Computed values

* MgZrTeO6 (space group P312, #149), under biaxial strain of +3% in the (11-20) plane: r²SCAN strain energy Es 10.89 meV atom⁻¹, half-trace of the in-plane stress tensor (compression negative) 4.145 GPa
* ordered Si0.5Sn0.25Ge0.25 (space group Cc, #9), uniaxial [001] strain of -2%: GGA-PBEsol strain energy Es 3.580 meV atom⁻¹, uniaxial stress (tension positive) -2.404 GPa
* Ga2AlTe3 (space group C2/m, #12), uniaxial [010] strain of +2.4%: rVV10 strain energy Es 2.865 meV atom⁻¹, uniaxial stress (tension positive) 1.186 GPa
* Li2AgBiBr6 (space group R3, #146), under biaxial strain of +2% in the (0001) plane: MACE-MPA-0 (machine-learned potential) strain energy Es 2.727 meV atom⁻¹, half-trace of the in-plane stress tensor (compression negative) 0.742 GPa
* GaAl3P2Sb2 (space group R3m), +3.6% shear strain between [11-20] and [1-100]: GGA-PBEsol strain energy Es 3.030 meV atom⁻¹, shear stress τ 1.219 GPa
* chalcopyrite ZnGeP2 (space group I-42d, #122), (001)-plane biaxial strain: +3.6%, cell clamped out of plane: MACE-MPA-0 (machine-learned potential) strain energy Es 25.09 meV atom⁻¹, half-trace of the in-plane stress tensor (compression negative) 5.019 GPa
* SrCaZrPbO6 (space group R3, #146), uniaxial [1-100] strain of +1.6%: r²SCAN+rVV10 strain energy Es 2.032 meV atom⁻¹, uniaxial stress (tension positive) 2.937 GPa
* TlSbF4 (space group C2, #5), under biaxial strain of +1% in the (001) plane: MACE-MPA-0 (machine-learned potential) strain energy Es 0.216 meV atom⁻¹, half-trace of the in-plane stress tensor (compression negative) 0.148 GPa